Calculations on the reaction N-H* + Hf(NMe2)4 → N-Hf(NMe2)3* + HNMe2 (Hf(NMe2)4 = tetrakis(dimethylamido)hafnium) on amorphous Si₂N₂O surface model with NH₂, OH and NH groups at respective areal densities of 1.7, 3.4 and 3.4 nm⁻² (lateral cell area: 1.18 nm²) with r2SCAN+rVV10 (remark: this method missed its lab check on barriers; crowded by its periodic images; its edge-sharing tetrahedra may be unusually reactive; one patch of a glass that a learned potential made; the adsorbed molecule has a nearly broken bond; the saddle may be that of another motion; the slab has a lower form) yield an activation barrier (from the adsorbed state) of 0.41 eV.
With CCSD(T)//ωB97X-D3(BJ), we obtain for the electron-induced heterolytic cleavage GeH₂(GeH₃) → GeH(GeH₃)⁺ + H⁻ in the gas phase (remark: not checked against measurements) a thermochemical threshold energy at 0 K of 10.05 eV.
With ωB97M-V//ωB97X-D3(BJ), we obtain for the gas-phase dissociative ionization e⁻ + GaMe2Cl → GaMeCl + CH3⁺ + 2 e⁻ (remark: not checked against measurements) a thermochemical threshold energy at 0 K of 12.93 eV.
With RPBE, we obtain for a regular Si-N bond near the interface of nitrided SiO2 on the polar faces of 4H-SiC (0.3 Å into the amorphous SiO2 from interface 1, the Si face, (0001), of 4H-SiC against nitrided SiO2, total charge 0, reaction: Si-N + H2 → Si-H + H-N) (remark: one path at one site in one model; more than one step, with one saddle converged; not checked against measurements) a forward barrier of 1.65 eV and a reverse barrier of 0.89 eV.
Calculations on P at the coincidence interface of Ru(0001) with N-terminated TiN(111) (one solute atom per 1.01 nm², matched at 16:13 surface cells, rotated by 13.9°, TiN strained by 0.3% and 0.3%) with RPBE (remark: the same calculation in r2SCAN missed its lab check; an idealized interface, with no sites tried inside the TiN) yield a Rice-Wang change in the work of separation per solute atom (negative if embrittling) (solute on the TiN fracture surface) of -1.02 eV.
With rev-vdW-DF2//r2SCAN+rVV10, we obtain for Ti(NMe2)4 adsorbed on Si0.5Ge0.5(100)-(2×1), with one Cl on each dimer atom (not dissociated, surface concentration 0.82E14 cm-2) (remark: not checked against measurements; the gap nearly closes, so it's sensitive to the cell and method; one random arrangement of the alloy; at best metastable, as a reacted form is lower in r2SCAN+rVV10) an adsorption energy (negative if bound) of -0.55 eV.
With optB88-vdW//rev-vdW-DF2, we obtain for the reaction chain-C6* → 2 CCC* on Si-terminated C54-TiSi2(111) (chain-C6: a chain of bare carbon atoms) (remark: the same calculation in rev-vdW-DF2 missed its lab check; the surface itself rearranges; a much lower path may exist) an activation barrier from the adsorbed reactant of 1.73 eV.
With DFT (PBEsol), we obtain for the band of the skeletal bend at Si bonded to two C, N and O (mixed with the Hf-O stretch of O bonded to Hf and Si; the higher in wavenumber of 2 such; one mode per cell) at the reacting site after the step O-H* + SiMe2(NMe2)2 → O-SiMe2(NMe2)* + HNMe2 on hydroxylated monoclinic HfO2(-111), with 2.3 terminal OH and 2.3 bridging OH per nm² (1.3 nm² cell) (remark: not checked against measurements; the product may have lower forms; less sure, as it couples to atoms that were held) an infrared intensity (per cell, field normal to the surface) of 26 km/mol.
With r2SCAN+rVV10//rev-vdW-DF2, we obtain for the splitting of Ta(N(CH₃)₂)(NH) into Ta(NH) and N(CH₃)₂ (all species adsorbed) on nitrogen-terminated epsilon-TaN(101̄1) (remark: the same calculation in rev-vdW-DF2 missed its lab check) an activation barrier from the adsorbed reactant of 0.88 eV.
Calculations on an F atom (bonded to C; F-C 1.39 Å) of intact adsorbed hexafluorobutadiene on bare amorphous InGaZnO₄ substrate (at a coverage of 0.86/nm²) with r2SCAN on r2SCAN+rVV10 geometries (remark: one small patch, and a learned potential made the glass; a bond of the surface opens) yield a Bader charge of F (ground state) of -0.65 e, a Bader charge of F (with the core hole, counting its charge) of 0.06 e and an adsorbate's gain of Bader electrons with the core hole (which overstates the charge transfer) of 0.38.
With HSE06 (partly with r2SCAN force constants) + T-matrix and Boltzmann transport, we obtain for an interstitial iron atom (Feᵢ) in α-Al₂O₃ (charge state +2, free-carrier scattering neglected, defect concentration 1 × 10²⁰ cm⁻³, directionally averaged) (remark: the same calculation in r2SCAN missed its lab check on dopants that give free carriers; the defect's scattering is probably a little low) a lattice thermal conductivity at 200 K of 50.4 W/(m K), a lattice thermal conductivity at 400 K of 21.7 W/(m K) and a lattice thermal conductivity at 600 K of 14.6 W/(m K).
Calculations on an adatom of Cu on free-standing monolayer 2H-WSe2 with hybrid DFT (HSE06) yield a most stable charge with Fermi level in mid gap of 1 e, a highest stable charge of 1 e and a lowest stable charge of 0.00 e.